Computed values

crystal & case & method & shortest bond from adsorbate Sb to surface O [Å] & closest H···Cl hydrogen-bonding contact, surface O-H as donor [Å] & maximum adsorption-induced Sb–Cl bond length change [Å] \\
\hline
hydroxylated α-Al$_{2}$O$_{3}$(0001) (15.3 bridging OH per nm²) with adsorbed SbCl$_{3}$ & adsorbed without dissociation, 0.73/nm² & r²SCAN+rVV10 & 2.70 & 2.29 & 0.063 \\